PET-OMAD-S (machine-learned potential) run on Sr3Hf2SnO9 (P-3m1), -0.8% biaxial strain in the (0001) plane finished: E_strain = 1.591 meV atom⁻¹, mean in-plane stress σ_∥ (positive = tensile) = -2.348 GPa
PET-OMat-S+D3(BJ) (machine-learned potential) run on Al4Te2SeS (P3m1, no. 156), (0001) biaxial strain, ε = +0.8% finished: E_strain = 1.017 meV atom⁻¹, mean in-plane stress σ_∥ (positive = tensile) = 0.756 GPa
PBE run on t-hafnium oxide, +1% axial strain along [001] at fixed cross-section finished: E_strain = 0.770 meV atom⁻¹, uniaxial stress (tension positive) = 2.613 GPa
SevenNet-0+D3(BJ) (machine-learned potential) run on CdZnPt2F12 (P-1, no. 2), (001) biaxial strain, ε = -1.5% finished: E_strain = 0.849 meV atom⁻¹, mean in-plane stress σ_∥ (positive = tensile) = -0.684 GPa
PET-OMAD-S (machine-learned potential) run on In2Al2PAs3 (Cm), -2.4% uniaxial strain along [010] finished: E_strain = 3.772 meV atom⁻¹, uniaxial stress (tension positive) = -2.058 GPa
PBE run on TiSiC2 (P3m1, no. 156), (0001) biaxial strain, ε = +2% finished: E_strain = 8.512 meV atom⁻¹, mean in-plane stress σ_∥ (positive = tensile) = 5.703 GPa
PBEsol run on wurtzite SiGe, [11-20] axis strained uniaxially by +2.4% finished: E_strain = 5.531 meV atom⁻¹, uniaxial stress (tension positive) = 3.368 GPa
PBE run on CsCl-type cesium iodide (Pm-3m, no. 221), (110) biaxial strain, ε = -3.6% finished: E_strain = 9.211 meV atom⁻¹, mean in-plane stress σ_∥ (positive = tensile) = -0.881 GPa
rigid-ion Morse (force field) run on MgCoGeO4 (Imma, no. 74), (010) biaxial strain, ε = -0.5% finished: E_strain = 0.478 meV atom⁻¹, mean in-plane stress σ_∥ (positive = tensile) = -1.464 GPa
r2SCAN run on NbTi3O8 (P2/m, no. 10), +2% biaxial (010) strain at constant perpendicular cell length finished: E_strain = 12.05 meV atom⁻¹, mean in-plane stress σ_∥ (positive = tensile) = 8.919 GPa
Tersoff (force field) run on orthorhombic tridymite (silica) (C2221, no. 20), +4.5% axial strain along [010] at fixed cross-section finished: E_strain = 13.36 meV atom⁻¹, uniaxial stress (tension positive) = 6.037 GPa
r²SCAN+D3(BJ) run on InGaSe2 (R3m, no. 160), [1-100] axis strained uniaxially by +3% finished: E_strain = 5.243 meV atom⁻¹, uniaxial stress (tension positive) = 2.111 GPa
LDA run on HfTiS4 (P-3m1, no. 164), (0001) biaxial strain, ε = -1% finished: E_strain = 2.575 meV atom⁻¹, mean in-plane stress σ_∥ (positive = tensile) = -1.768 GPa
PET-OMat-S (machine-learned potential) run on indium germanate (In2Ge2O7) (Fd-3m, no. 227), (001) biaxial strain, ε = +1% finished: E_strain = 2.672 meV atom⁻¹, mean in-plane stress σ_∥ (positive = tensile) = 3.826 GPa
PET-OMAD-S (machine-learned potential) run on BiSbSeTe2, two-dimensional (2D) nanosheet, strained +3% along both in-plane axes finished: E_strain = 10.99 meV atom⁻¹, avg. in-plane σ_2D (tension > 0) = 1.809 N/m
PET-OMat-S (machine-learned potential) run on Ge3Si (R3m, no. 160), (0001) biaxial strain, ε = -2.25% finished: E_strain = 12.02 meV atom⁻¹, mean in-plane stress σ_∥ (positive = tensile) = -3.899 GPa
MACE-MPA-0 (machine-learned potential) run on V3Co2NiSi3 (P3m1, no. 156), [1-100] axis strained uniaxially by +1.6% finished: E_strain = 1.342 meV atom⁻¹, uniaxial stress (tension positive) = 1.960 GPa
PBE+D3(BJ) run on antimony telluride (Sb2Te3), two-dimensional (2D) nanosheet, strained -1% along both in-plane axes finished: E_strain = 1.871 meV atom⁻¹, avg. in-plane σ_2D (tension > 0) = -0.834 N/m
PBE+D3(BJ) run on ZrTiS4 (P-3m1, no. 164), (0001) biaxial strain, ε = +2% finished: E_strain = 7.039 meV atom⁻¹, mean in-plane stress σ_∥ (positive = tensile) = 3.095 GPa
CHGNet 0.3.0+D3(BJ) (machine-learned potential) run on beta-Si3N4 (P63/m), +1% uniaxial strain along [0001], other dimensions held finished: E_strain = 1.378 meV atom⁻¹, uniaxial stress (tension positive) = 3.944 GPa
rigid-ion Morse (force field) run on MgZn2O3 (P3m1), -1.5% biaxial strain in the (10-10) plane finished: E_strain = 2.271 meV atom⁻¹, mean in-plane stress σ_∥ (positive = tensile) = -2.029 GPa
PBEsol run on Ga7AlP2As6 (R3, no. 146), (0001) biaxial strain, ε = -1.2% finished: E_strain = 3.003 meV atom⁻¹, mean in-plane stress σ_∥ (positive = tensile) = -1.926 GPa
GFN1-xTB (tight binding) run on Pt3SeS5, two-dimensional (2D) nanosheet, strained +2.25% along both in-plane axes finished: E_strain = 8.892 meV atom⁻¹, avg. in-plane σ_2D (tension > 0) = 1.631 N/m
PET-OMat-S (machine-learned potential) run on V3W4N7 (P3m1, no. 156), [0001] axis strained uniaxially by -1.6% finished: E_strain = 4.480 meV atom⁻¹, uniaxial stress (tension positive) = -9.423 GPa
PET-MAD-S 1.6 (machine-learned potential) run on TiNbAlC (P-3m1, no. 164), +1.5% biaxial (0001) strain at constant perpendicular cell length finished: E_strain = 7.324 meV atom⁻¹, mean in-plane stress σ_∥ (positive = tensile) = 5.309 GPa
GFN1-xTB (tight binding) run on CoNi2Si6 (Immm, no. 71), (001) biaxial strain, ε = -2.4% finished: E_strain = 7.964 meV atom⁻¹, mean in-plane stress σ_∥ (positive = tensile) = -3.855 GPa
PET-OMat-S (machine-learned potential) run on Ca3P2 (P-3m1), +1% uniaxial strain along [11-20] (remark: doubtful: it relaxed to a cell whose proportions differ from the given one's by over 8%) finished: E_strain = 0.330 meV atom⁻¹, uniaxial stress (tension positive) = 0.410 GPa
LDA run on Al2CS (R3m, no. 160), [11-20] axis strained uniaxially by +1% finished: E_strain = 0.799 meV atom⁻¹, uniaxial stress (tension positive) = 1.914 GPa
PBEsol run on In5PAs4 (I-4m2, no. 119), +3% axial strain along [110] at fixed cross-section finished: E_strain = 5.852 meV atom⁻¹, uniaxial stress (tension positive) = 2.380 GPa
PET-MAD-S 1.6 (machine-learned potential) run on double perovskite LiLa2TaO6, (001) biaxial strain, ε = +1% finished: E_strain = 1.302 meV atom⁻¹, mean in-plane stress σ_∥ (positive = tensile) = 1.555 GPa
PET-MAD-S 1.6 (machine-learned potential) run on GeSi5N8 (Pm, no. 6), +3% axial strain along [010] at fixed cross-section finished: E_strain = 14.56 meV atom⁻¹, uniaxial stress (tension positive) = 14.12 GPa
PET-OMat-S (machine-learned potential) run on TiNbMo2 (Imm2), +2.4% biaxial strain in the (001) plane finished: E_strain = 12.54 meV atom⁻¹, mean in-plane stress σ_∥ (positive = tensile) = 4.651 GPa